DFT results

The reaction O-H* + Hf(NMe2)4 → O-Hf(NMe2)3* + HNMe2 (Hf(NMe2)4 = tetrakis(dimethylamido)hafnium) at a full inhibitor layer of FC6H4NH2 (bound by FC6H4NH2 + OH* → C6H5NF* + H2O; 3.3 per nm²), less one molecule per cell, on a-HfO2 with a surface OH coverage of 6.7 per nm² (1.19 nm² cell, gas at 10 Pa) was studied in transition-state theory on HSE06-D3(BJ)//r2SCAN+rVV10 (remark: not checked against measurements; one patch of a glass that a learned potential made; with estimated vibrations), where its Ea(from adsorbed state, 250 °C) in the Arrhenius rate law equals 0.65 eV, its log10 of the first-order rate constant for reaction of the adsorbed species, in s⁻¹, at 250 °C equals 2.9, its log10 of the rate constant of the reverse reaction in s⁻¹ at 250 °C equals 6.4 and its log10 of the reaction probability at 250 °C equals -4.7.
The reaction O-H* + ZrCp(NMe2)3 → O-Zr(C5H5)(NMe2)2* + HNMe2 (ZrCp(NMe2)3 = (cyclopentadienyl)tris(dimethylamido)zirconium) at a full inhibitor layer of (dimethylamino)trimethylsilane (bound by SiMe3(NMe2) + H* → SiC3H9* + C2H7N; 2.8 per nm²), less one molecule per cell, on amorphous SiO2 with 4.1 OH per nm² (1.45 nm² cell, gas at 10 Pa) was studied in transition-state theory on HSE06-D3(BJ)//r2SCAN+rVV10 (remark: not checked against measurements; an unconfirmed saddle; one patch of a glass that a learned potential made; the slab has a lower form; with estimated vibrations), where its Ea(from adsorbed state, 250 °C) in the Arrhenius rate law equals 0.19 eV, its log10 of the first-order rate constant for reaction of the adsorbed species, in s⁻¹, at 250 °C equals 9.9, its log10 of the rate constant of the reverse reaction in s⁻¹ at 250 °C equals 10.8 and its log10 of the reaction probability at 250 °C equals -2.0.